calcium nitride CaN$_{7}$ in C2/m / r2SCAN meta-GGA / theoretical density 1.31 g/cc / signed distance to the hull of all other phases (positive above) 72 meV/atom / cohesive energy (E$_{coh}$) 4.63 eV per atom / DOS at E$_{F}$ 0.48 per eV per atom
aluminum oxide Al$_{2}$O$_{3}$ in Pbcn / r2SCAN meta-GGA / theoretical density 4.07 g/cc / signed distance to the hull of all other phases (positive above) 101 meV/atom / cohesive energy (E$_{coh}$) 6.35 eV per atom; vs observed: Al2O3 (phase not stated): cohesive energy = 6.386 eV per atom (heats of formation); Al2O3 (sapphire, R-3c): density = 3.98 g/cm³ (293 K)
cadmium zinc telluride CdZnTe$_{2}$ in P$\bar{4}$m2 / r2SCAN+rVV10 / theoretical density 5.76 g/cc / signed distance to the hull of all other phases (positive above) 12 meV/atom / cohesive energy (E$_{coh}$) 2.52 eV per atom
calcium magnesium sulfide Ca$_{3}$MgS$_{4}$ in R$\bar{3}$m / r2SCAN meta-GGA / theoretical density 2.62 g/cc / signed distance to the hull of all other phases (positive above) 23 meV/atom / cohesive energy (E$_{coh}$) 4.71 eV per atom